First-principles data

Compound & Symmetry & Theory & Remark & Result \\
\hline
orthorhombic Sr2CdAs2 & Cmc2_1 & optB86b-vdW & - & total magnetic moment per atom 0.00 μB/atom \\
Ba3ZrNb2O9 & P-3m1 & hybrid DFT (HSE06) & the magnetic order is undecided & maximum local moment m_max 0.28 μB; magnetic polarization J 0.00 T; energy of the lowest non-ferromagnetic order relative to the ferromagnetic state -8 meV per magnetic atom \\